Simulation summary

PET-MAD-S 1.6 (machine-learned potential) run on rhombohedral TaV2C2 (space group #166), -0.8% biaxial strain in the (11-20) plane finished: strain energy = 2.291 meV atom⁻¹, average of the two in-plane principal stresses (tension taken as positive) = -4.344 GPa
EAM (force field) run on orthorhombic Fe6Pt5Ni (space group #71), +1% biaxial strain in the (100) plane finished: strain energy = 0.983 meV atom⁻¹, average of the two in-plane principal stresses (tension taken as positive) = 1.164 GPa
PET-OMat-S (machine-learned potential) run on orthorhombic ordered LaCuAl0.5Ga2.5 (space group #38), -1.2% uniaxial strain along [001] finished: strain energy = 0.650 meV atom⁻¹, axial stress under uniaxial loading (tensile positive) = -0.858 GPa
EAM (force field) run on cubic Co7Pt (space group #225), +3% biaxial strain in the (001) plane, other dimensions held finished: strain energy = 22.77 meV atom⁻¹, average of the two in-plane principal stresses (tension taken as positive) = 10.01 GPa
DFT-r2SCAN run on trigonal SnGe2SeTe2 (space group #164), +3% biaxial strain in the (11-20) plane (remark: doubtful) finished: strain energy = 15.12 meV atom⁻¹
SevenNet-l3i5 (machine-learned potential) run on 4H-Ge (space group P63/mmc), +3% shear strain between [11-20] and [1-100] finished: strain energy = 1.771 meV atom⁻¹, τ_shear = 0.794 GPa
MACE-MPA-0 (machine-learned potential) run on PtAg3Cu4 (space group Pmm2), +1.5% biaxial strain in the (100) plane finished: strain energy = 1.995 meV atom⁻¹, average of the two in-plane principal stresses (tension taken as positive) = 1.356 GPa
DFT-PBEsol run on rhombohedral ordered Sn0.5Ge0.25Si0.25 (space group #166), -1.2% biaxial strain in the (11-20) plane (remark: doubtful) finished: strain energy = 2.473 meV atom⁻¹
DFT-r2SCAN run on Cd3Zn2Te5 (space group Cm), -1.6% biaxial strain in the (100) plane finished: strain energy = 4.073 meV atom⁻¹, average of the two in-plane principal stresses (tension taken as positive) = -1.174 GPa
DFT-PBEsol run on rhombohedral Pb4Sn3Te7 (space group #160), -3.6% biaxial strain in the (0001) plane, other dimensions held finished: strain energy = 28.88 meV atom⁻¹, average of the two in-plane principal stresses (tension taken as positive) = -4.198 GPa
DFT-PBEsol run on rhombohedral In6WO12 (space group #148), -0.75% biaxial strain in the (11-20) plane finished: strain energy = 1.230 meV atom⁻¹, average of the two in-plane principal stresses (tension taken as positive) = -1.893 GPa
DFT-r2SCAN run on spinel ZnGa2O4 (space group #227), +1.5% biaxial strain in the (001) plane, other dimensions held finished: strain energy = 5.853 meV atom⁻¹, average of the two in-plane principal stresses (tension taken as positive) = 6.034 GPa
r²SCAN+D3(BJ) run on trigonal TiSTe (space group #156), +3.6% biaxial strain in the (0001) plane, other dimensions held finished: strain energy = 23.27 meV atom⁻¹, average of the two in-plane principal stresses (tension taken as positive) = 4.306 GPa
MACE-MPA-0 (machine-learned potential) run on trigonal Sr3Al3Si2SbO14 (space group #150), -0.75% biaxial strain in the (0001) plane finished: strain energy = 0.804 meV atom⁻¹, average of the two in-plane principal stresses (tension taken as positive) = -1.319 GPa
EAM (force field) run on orthorhombic TaTiCo6 (space group #25), -2% biaxial strain in the (001) plane finished: strain energy = 8.332 meV atom⁻¹, average of the two in-plane principal stresses (tension taken as positive) = -5.471 GPa
DFT-PBEsol run on orthorhombic GeSiCSn (space group #24), -1% uniaxial strain along [010] finished: strain energy = 0.780 meV atom⁻¹, axial stress under uniaxial loading (tensile positive) = -1.358 GPa